Relaxed structures from a DFT study of randomly placed F atoms on N sites in Ta2N (P-3m1); 12.1 per 100 lattice sites, or 36% of the N sites

They can include metastable forms, forms that only their symmetry keeps from distorting, and reference structures, such as a clean host or a free molecule. Many lattices were held, and may come from another functional. Learned potentials proposed many of the starting structures, and made any amorphous part.

A periodic cell (24 F, 42 N and 132 Ta atoms), relaxed in PBEsol with the lattice free:
198
Lattice="6.0052 -5.4245 10.0122 9.0266 10.9978 0.0689 -7.5084 8.3018 10.1045" pbc="T T T"
Ta 4.475 4.557 1.215
Ta 0.167 1.907 1.289
Ta 6.09 7.25 1.295
Ta 7.593 10.046 1.254
Ta 3.177 2.066 1.602
Ta -0.231 3.361 3.433
Ta 6.132 3.36 3.353
Ta 2.735 3.825 3.647
Ta 1.527 6.63 3.572
Ta 1.543 0.939 3.737
Ta 4.543 6.443 3.663
Ta 7.609 6.487 3.687
Ta 6.025 9.147 3.661
Ta 9.055 9.184 3.734
Ta 3.015 9.251 3.696
Ta 7.536 11.757 3.688
Ta 4.542 11.997 3.871
F -0.133 5.329 4.749
F 5.479 4.732 4.826
N 2.892 5.532 4.826
F 4.583 2.52 4.883
N 1.322 2.794 4.852
N 4.505 8.247 4.859
N 1.4 8.265 4.935
N 3.033 0.042 4.976
N 7.521 8.267 4.957
N 6.05 10.939 4.96
N 3.028 10.992 5.028
N 9.049 10.982 4.991
N 7.361 2.889 5.165
N 8.905 5.607 5.175
N 10.512 8.371 5.168
N 4.512 13.696 5.23
F -1.483 3.378 5.352
Ta 2.978 7.3 6.048
Ta 1.501 -0.877 6.246
Ta -0.061 1.773 6.186
Ta 1.497 4.467 6.187
Ta 5.976 7.421 6.181
Ta 4.529 9.996 6.164
Ta 1.506 10.069 6.236
Ta 7.54 10.114 6.239
Ta 2.81 1.917 6.297
Ta 6.054 12.676 6.313
Ta 10.357 4.673 6.437
Ta 7.296 4.814 6.403
Ta 11.971 7.352 6.401
Ta 8.911 7.451 6.409
Ta 3.053 12.69 6.41
Ta 4.607 15.494 6.406
Ta 4.15 4.768 6.509
Ta 4.434 -0.424 6.551
Ta 6.013 2.1 6.591
Ta 0.06 7.652 6.618
Ta -1.458 5.136 6.665
Ta 1.374 6.082 8.315
Ta 6.375 8.821 8.41
Ta 4.487 11.673 8.424
Ta 13.559 6.081 8.486
Ta 3.214 8.903 8.459
Ta 7.756 6.194 8.632
Ta 4.758 6.317 8.596
Ta 1.471 11.603 8.645
Ta 1.458 1.041 8.685
Ta -0.123 3.648 8.748
Ta -2.957 3.798 8.698
Ta -4.521 6.293 8.657
Ta 10.627 6.374 8.708
Ta 9.288 9.307 8.741
Ta 7.604 11.972 8.662
Ta 3.001 -1.587 8.766
Ta 5.94 -1.403 8.753
Ta 7.518 1.087 8.821
Ta 4.442 1.165 8.82
Ta 2.901 3.67 8.78
Ta 9.033 3.671 8.814
Ta 0.036 9.186 8.848
Ta -2.905 9.323 8.761
Ta -1.463 12.035 8.837
Ta 5.984 3.811 8.926
Ta -1.548 6.561 8.904
Ta 0.12 14.62 8.947
Ta 3.071 14.717 9.067
F 4.764 -3.072 9.523
F 2.89 7.018 9.473
N 3.176 10.544 9.581
N 4.877 8.293 9.737
F 5.841 12.816 9.686
F 6.251 10.55 9.875
F 3.569 12.942 9.91
N 9.008 0.096 10.024
N 2.967 0.204 9.99
N 5.99 0.247 10.028
N 10.545 2.689 10.036
N 1.395 2.797 10.004
N -3.033 5.563 9.993
N -3.068 11.071 9.994
N 7.505 2.796 10.096
N 4.429 2.915 10.08
N -1.499 8.318 10.081
N 10.716 8.395 10.134
N 9.018 11.036 10.062
N -1.498 13.78 10.105
F 7.713 8.687 10.218
F -4.909 9.04 10.204
N 0.041 16.454 10.164
N 3.058 16.529 10.181
F 12.268 6.269 10.251
F 1.5 8.668 10.446
F 9.941 6.162 10.737
F 1.18 6.434 10.7
F 1.678 12.077 10.772
F 7.692 6.494 10.906
Ta -1.532 4.576 11.152
Ta -3.105 7.367 11.21
Ta 4.263 9.631 11.231
Ta -1.565 10.119 11.25
Ta 4.507 -0.672 11.255
Ta 7.441 -0.704 11.339
Ta -0.034 1.856 11.332
Ta 9.03 1.854 11.322
Ta 2.924 1.983 11.305
Ta 5.935 1.971 11.298
Ta 5.665 7.087 11.284
Ta -6.038 7.372 11.329
Ta 1.569 -0.649 11.382
Ta 10.566 4.328 11.368
Ta 7.485 4.423 11.436
Ta 1.354 4.475 11.379
Ta 4.327 4.624 11.406
Ta -0.091 12.99 11.526
Ta 1.56 15.704 11.513
Ta 4.58 15.787 11.526
Ta 12.298 7.865 11.642
Ta 7.584 10.417 11.643
F 4.581 11.761 11.689
Ta -0.362 7.492 11.767
Ta 9.39 7.982 11.775
Ta 1.134 10.287 11.832
Ta 6.351 13.176 11.762
Ta 2.856 7.203 11.864
Ta 3.026 13.317 11.977
Ta -1.872 6.131 13.321
Ta 5.805 8.864 13.318
Ta 4.186 0.802 13.452
Ta -0.17 3.537 13.682
Ta 5.952 3.891 13.707
Ta -4.613 6.478 13.726
Ta -2.906 8.836 13.69
Ta 2.79 -1.745 13.779
Ta 2.781 3.936 13.769
Ta 1.398 0.982 13.855
Ta 7.474 6.425 13.904
Ta 7.44 11.909 13.916
Ta 5.888 14.586 13.918
Ta 4.427 6.492 14.037
Ta -0.089 9.236 14.014
Ta 8.934 9.225 14.034
Ta 2.955 9.33 13.98
Ta 4.364 12.047 13.977
Ta 1.396 6.638 14.062
Ta 1.416 12.035 14.115
Ta 2.981 14.844 14.139
F 4.942 2.187 14.786
N 1.413 2.845 14.991
N -1.596 2.726 15.083
F -0.825 6.296 15.138
F 7 9.02 15.104
N 3.024 0.153 15.151
N 2.935 5.61 15.23
N 5.97 5.571 15.153
N 4.488 8.375 15.22
N 8.921 11.002 15.226
N 1.462 8.413 15.285
N 2.976 11.117 15.275
N 4.384 13.797 15.294
N -1.572 8.662 15.447
F 6.313 10.982 15.637
F -3.006 5.989 15.704
Ta -0.034 1.824 16.249
Ta -1.465 4.522 16.225
Ta 1.459 4.577 16.314
Ta 6.032 7.404 16.393
Ta 5.887 12.94 16.431
Ta 2.848 2.033 16.453
Ta 4.489 4.802 16.49
Ta 2.928 7.416 16.48
Ta 4.412 10.14 16.524
Ta 1.436 10.248 16.472
Ta -0.053 7.609 16.592
Ta 7.819 10.017 16.823
Ta -0.047 3.331 18.441
Ta 1.439 6.632 18.877
Ta 3.032 9.266 18.86
Ta 4.536 11.863 18.856
Ta 7.532 11.92 18.927
F -0.335 5.243 19.345
N -1.48 2.966 20.056

A periodic cell (24 F, 42 N and 132 Ta atoms), relaxed in PBEsol with the lattice free:
198
Lattice="10.8393 8.2221 0.0085 -4.5079 8.047 9.9197 7.6499 -8.0876 10.0177" pbc="T T T"
N 10.766 8.166 0.059
F 5.269 3.643 0.323
Ta 7.514 4.57 1.115
Ta 9.139 7.258 1.196
Ta 3.077 1.472 1.27
Ta 4.406 5.025 1.703
Ta 1.641 0.478 3.384
Ta 7.794 5.898 3.409
Ta 4.775 1.045 3.543
Ta 6.258 3.478 3.572
Ta 9.421 3.548 3.582
Ta 9.466 9.219 3.632
Ta 2.969 -2.025 3.678
Ta 0.079 3.695 3.675
Ta 10.805 6.337 3.692
Ta 7.662 0.741 3.809
Ta 3.217 3.794 3.838
Ta 4.774 6.453 3.924
F 1.667 2.235 4.619
F 7.829 7.708 4.571
N 0.136 5.461 4.949
N 10.9 8.225 4.856
N 9.407 10.92 4.929
N 4.536 -2.766 4.998
N 5.994 -0.01 4.997
N 4.661 2.749 4.964
N 6.344 5.474 4.966
N 9.262 5.473 4.973
N 12.296 5.485 5.005
N 4.828 8.278 4.965
N 9.145 -0.049 5.116
F 3.246 0.56 5.055
N 10.756 2.711 5.139
N 3.167 5.597 5.1
F 7.931 3.222 5.187
Ta 4.792 10.086 6.077
Ta 0.014 1.753 6.226
Ta 6.082 1.817 6.226
Ta -1.448 4.444 6.171
Ta 4.788 4.612 6.183
Ta 10.765 4.554 6.21
Ta 13.844 4.567 6.226
Ta 9.351 7.397 6.236
Ta 4.473 -0.891 6.28
Ta 1.666 4.732 6.342
Ta 12.213 7.235 6.275
Ta 3.396 7.367 6.32
Ta 6.337 7.464 6.294
Ta 7.839 10.093 6.256
Ta 9.304 1.748 6.383
Ta 12.343 1.912 6.363
Ta 7.486 -0.671 6.457
Ta 3.041 2.245 6.454
Ta 7.771 4.952 6.486
Ta -0.221 6.993 6.506
Ta 5.757 -3.472 6.676
Ta 2.975 9.202 8.342
Ta 11.908 -2.338 8.365
Ta 5.104 0.732 8.372
Ta 5.969 9.259 8.404
Ta 4.805 6.224 8.513
Ta 10.01 8.803 8.459
Ta 4.6 11.827 8.529
Ta 7.706 11.857 8.476
Ta 3.239 -2.083 8.555
Ta 1.78 0.919 8.573
Ta 12.457 3.605 8.644
Ta 0.317 3.651 8.556
Ta 6.384 3.694 8.641
Ta 10.996 6.22 8.582
Ta 0.02 8.771 8.63
Ta 7.794 0.995 8.693
Ta 10.838 0.978 8.671
Ta 9.387 3.676 8.655
Ta 1.705 6.354 8.737
Ta 7.937 6.401 8.737
Ta 6.249 14.415 8.672
Ta 6.172 -1.82 8.827
Ta 16.981 1.038 8.817
Ta 13.878 1.053 8.755
Ta 3.352 3.637 8.776
Ta -1.457 6.062 8.79
Ta 7.65 -4.448 8.866
Ta 9.186 -1.786 8.877
Ta 15.487 3.667 8.878
F 12.736 -0.692 9.43
F 8.953 10.324 9.476
N 3.008 10.939 9.685
F 4.049 1.807 9.817
N 6.031 10.871 9.771
N 4.52 13.589 9.773
N 9.274 0.076 9.896
N 1.726 2.703 9.866
N 7.859 2.805 9.898
N 10.935 2.803 9.869
N 0.171 5.352 9.898
N 9.439 5.431 9.899
N 12.506 5.444 9.919
N 6.367 5.535 9.893
N 3.301 5.59 9.92
N -1.476 7.867 9.934
F 5.177 7.897 9.894
F 7.423 8.552 9.918
F 3.139 -0.341 9.962
N 15.259 0.036 10.014
N 13.901 2.793 10.048
N 6.178 -5.446 10.118
N 4.68 -2.729 10.096
N 7.663 -2.686 10.124
N 10.762 -2.371 10.19
F 3.079 8.519 10.325
F 10.774 -4.683 10.622
F 7.95 11.999 10.655
Ta 9.421 1.891 11.039
Ta 11.057 10 11.041
Ta 1.719 4.56 11.135
Ta 4.858 4.665 11.119
Ta -3.103 7.022 11.137
Ta 12.185 7.297 11.057
Ta 1.551 9.891 11.113
Ta 7.656 -0.805 11.205
Ta 10.944 4.548 11.184
Ta 7.888 4.583 11.172
Ta 0.062 7.103 11.215
Ta 9.518 7.149 11.159
Ta 5.929 12.744 11.194
Ta 7.641 -6.386 11.35
Ta 9.156 -3.514 11.319
Ta 15.406 1.868 11.271
Ta 6.517 1.988 11.297
Ta 12.367 1.95 11.283
Ta 13.934 4.596 11.264
Ta 4.356 10.122 11.292
Ta 6.22 -3.679 11.366
Ta 4.789 -1.145 11.444
Ta 10.612 -0.649 11.45
Ta -1.115 4.517 11.43
Ta 6.472 7.132 11.433
Ta 13.702 -0.625 11.477
Ta 2.917 2.148 11.578
F 9.063 9.216 11.594
Ta 7.053 10.161 11.552
Ta 2.998 6.939 11.682
F 4.674 0.936 11.782
Ta 8.132 1.077 13.187
Ta 12.244 8.798 13.297
Ta 3.406 3.94 13.438
Ta 9.485 3.712 13.494
Ta 7.907 6.227 13.538
Ta 9.354 -1.903 13.611
Ta 11.052 1.082 13.597
Ta 0.102 3.466 13.608
Ta 6.18 3.626 13.62
Ta 12.503 3.767 13.615
Ta 4.874 6.349 13.632
Ta 10.898 6.378 13.634
Ta 13.998 1.075 13.717
Ta 15.508 3.688 13.714
Ta 1.373 6.277 13.662
Ta 13.999 6.376 13.665
Ta 6.112 9.046 13.718
Ta 9.44 9.14 13.743
Ta 6.144 -1.82 13.755
Ta 7.8 11.621 13.823
Ta 4.316 0.862 13.921
F 6.964 -0.024 14.651
N 10.926 2.862 14.816
N 9.374 5.444 14.826
N 6.33 5.461 14.816
N 4.584 2.815 14.881
N 13.991 2.88 14.948
F 1.888 3.342 14.914
N 12.42 5.509 14.89
N 10.917 8.185 14.947
N 4.633 -2.747 14.955
F 2.444 1.152 15.013
F 7.492 2.137 14.989
N 9.411 10.815 15.014
F 7.383 7.854 15.091
F 9.103 -0.295 15.387
F 2.839 5.398 15.369
Ta 9.424 1.901 15.996
Ta 7.826 4.524 15.982
Ta 10.864 4.596 16.1
Ta 9.357 7.218 16.105
Ta 12.463 7.322 16.127
Ta 13.911 4.658 16.191
Ta 5.969 1.454 16.268
Ta 4.911 4.431 16.325
Ta 4.564 -1.056 16.36
Ta 5.942 7.008 16.37
Ta 10.72 9.813 16.407
Ta 3.458 1.968 16.627
Ta 9.117 3.343 18.237
Ta 11.035 6.61 18.317
Ta 5.906 3.15 18.433
Ta 4.643 0.662 18.746
F 9.475 5.338 19.271

A periodic cell (24 F, 42 N and 132 Ta atoms), relaxed in PBEsol with the lattice free:
198
Lattice="-6.2721 5.2423 10.1995 -10.8899 -7.9172 -5.027 3.0173 -10.4762 10.0988" pbc="T T T"
Ta -9.606 -6.956 -1.623
Ta -12.51 -6.973 -1.211
Ta -6.298 -6.914 -1.171
Ta -7.974 -4.616 -1.19
Ta -10.941 -9.616 -1.088
Ta -4.839 -4.348 -0.93
F -8.169 -8.063 -0.467
N -12.452 -5.105 -0.054
N -10.88 -7.793 -0.034
F -5.915 -2.657 0.109
N -9.381 -10.399 0.191
N -6.446 -5.233 0.266
F -9.14 -4.832 0.775
Ta -10.879 -6.066 1.216
Ta -2.84 -3.443 1.225
Ta -4.663 -6.124 1.341
Ta -4.503 -1.168 1.274
Ta -1.496 -0.773 1.359
Ta -9.577 -8.633 1.528
Ta -6.174 -8.594 1.606
Ta -8.176 -11.284 1.693
Ta -7.671 -6.278 1.672
Ta -6.241 -3.752 1.839
Ta -12.422 -3.867 1.872
Ta -9.699 -3.251 2.062
Ta -12.099 -6.942 3.399
Ta -4.225 -4.233 3.508
Ta -7.72 -14.784 3.687
Ta -6.349 -12.144 3.747
Ta -3.076 -1.664 3.721
Ta -4.718 0.913 3.714
Ta -10.919 -9.638 3.817
Ta -4.781 -9.583 3.785
Ta -3.172 -7.049 3.824
Ta -9.446 -12.248 3.883
Ta -7.879 -9.533 3.861
Ta -9.35 -6.929 3.938
Ta -6.307 -6.917 3.945
Ta -14.134 -4.401 3.893
Ta -1.46 -4.374 3.853
Ta -12.512 -1.871 3.914
Ta -6.251 -1.891 3.92
Ta -8.024 -4.305 3.955
Ta -10.948 -4.39 4.144
F -14.002 -6.505 4.215
Ta -9.437 -1.547 4.308
F -12.895 -8.885 4.426
N -3.119 -10.617 4.894
F -5.638 -5.075 4.927
N -6.291 -15.738 4.988
N -7.828 -13.08 5.013
N -4.645 -2.691 5.032
N -3.194 0.034 4.993
N -9.421 -10.472 5.091
N -6.326 -10.436 5.054
N -4.716 -7.871 5.106
N -1.63 -7.918 5.093
N -3.141 -5.336 5.098
N -14.067 -2.689 5.136
N -1.599 -2.599 5.08
N -10.912 -7.896 5.157
N -7.865 -7.861 5.21
N -0.031 -5.265 5.217
N -7.819 -2.598 5.236
N -9.401 -5.292 5.299
N -11.056 -2.58 5.349
N -10.045 0.164 5.344
F -7.581 0.334 5.284
Ta -6.278 1.803 5.978
Ta -4.721 -11.385 6.122
Ta -3.199 1.824 6.101
Ta -7.845 -16.563 6.245
Ta -1.594 -0.775 6.241
Ta -6.36 -14.002 6.273
Ta -9.359 -13.945 6.296
Ta -10.978 -11.443 6.29
Ta -7.79 -11.357 6.309
Ta -1.594 -11.249 6.274
Ta -3.142 -8.839 6.286
Ta -0.019 -8.751 6.323
Ta -3.109 -3.547 6.27
Ta -4.626 -0.856 6.297
Ta -6.271 -8.712 6.367
Ta -11.029 -6.223 6.403
Ta -1.599 -6.176 6.364
Ta 1.495 -6.114 6.438
Ta -15.642 -3.513 6.381
Ta -0.1 -3.496 6.395
Ta -14.114 -0.913 6.413
Ta -9.442 -8.834 6.45
Ta -7.904 -6.153 6.486
Ta -4.6 -6.203 6.48
Ta -13.961 -6.132 6.469
Ta -12.593 -3.551 6.485
Ta -9.43 -3.532 6.465
Ta -6.162 -3.46 6.468
Ta -12.53 -9.144 6.656
Ta -7.68 -1.139 6.819
Ta -11.059 -0.978 6.799
Ta -3.546 -14.156 6.874
Ta -5.12 1.011 8.146
Ta -2.981 -12.058 8.399
Ta -5.968 -12.225 8.504
Ta -9.477 -12.119 8.529
Ta -3.455 -2.107 8.511
Ta -8.035 -14.911 8.567
Ta -4.705 -9.664 8.571
Ta -12.442 -7.189 8.645
Ta -14.412 -4.664 8.612
Ta -8.291 0.898 8.639
Ta -11.002 -14.812 8.707
Ta -12.519 -12.047 8.651
Ta 1.586 -9.677 8.682
Ta -1.46 -9.632 8.742
Ta -6.202 -7.094 8.724
Ta -0.043 -6.952 8.672
Ta -8.081 -4.157 8.721
Ta -0.082 -12.187 8.843
Ta -7.833 -9.688 8.84
Ta -3.104 -7.129 8.785
Ta -9.367 -6.961 8.836
Ta -4.637 -4.47 8.849
Ta -1.598 -4.408 8.773
Ta -10.942 -9.69 8.932
Ta -10.967 -4.248 8.871
Ta -6.291 -1.896 8.977
Ta -6.472 3.434 9.021
Ta -14.041 -9.631 9.108
Ta -9.443 -1.764 9.101
Ta -15.611 -7.079 9.174
F -7.635 -13.051 9.658
N -4.645 -7.996 9.896
F -6.642 -5.149 9.944
N -6.225 -10.651 9.978
N -1.49 -7.9 10.008
N -7.816 -7.829 9.983
N -3.094 -5.375 10
N -0.091 -5.292 10.045
N -9.371 -10.616 10.084
N 0.015 -10.457 10.086
N 2.996 -10.45 10.093
N -10.936 -7.886 10.102
N -9.326 -5.269 10.144
F -12.906 -4.527 10.103
N -4.772 -2.785 10.206
F -5.276 -13.269 10.296
N -12.475 -10.548 10.304
F 1.056 -8.027 10.305
N -11.077 -2.652 10.298
N -9.325 -0.006 10.316
F -7.137 1.552 10.255
F -9.83 -13.079 10.391
N -7.803 -2.697 10.367
F -4.908 1.277 10.434
F -12.015 -13.066 10.454
F -12.949 -6.697 10.645
F -3.559 -11.071 10.733
F -6.254 -0.531 10.658
F -3.421 -0.273 10.944
Ta -3.131 -8.964 11.125
Ta -6.226 -8.755 11.102
Ta -9.318 -8.758 11.272
Ta -4.545 -6.365 11.321
Ta -1.536 -6.18 11.278
Ta -10.929 -6.079 11.306
Ta -3.243 -3.748 11.414
Ta -14.046 -11.325 11.539
Ta -7.858 -6.268 11.525
Ta -9.427 -3.616 11.533
Ta -10.919 -11.376 11.571
Ta -7.951 -11.279 11.567
Ta -0.404 -8.959 11.577
Ta -12.359 -8.738 11.556
Ta -6.326 -3.711 11.64
Ta -8.053 -1.044 11.774
Ta -4.812 -1.464 11.936
Ta -5.228 -11.306 11.979
Ta -6.063 1.971 11.992
Ta -7.317 -9.414 13.521
Ta -4.551 -9.279 13.472
Ta -9.719 -6.822 13.475
Ta -3.081 -6.789 13.645
Ta -6.042 -6.687 13.603
Ta -11.062 -9.626 13.895
Ta -4.695 -4.231 13.918
Ta -12.612 -12.272 14.008
Ta -7.875 -4.374 13.965
Ta -6.292 -1.76 14.159
F -9.13 -10.247 14.325
F -9.776 -8.221 15.037
N -1.665 -7.674 15.03
F -7.534 -7.64 14.952
N -6.256 -5.24 15.199
N -4.707 -2.587 15.376
F -5.336 -7.991 15.774
Ta -4.765 -6.036 16.561
Ta -7.012 -8.787 16.889
Ta -2.039 -6.369 16.913
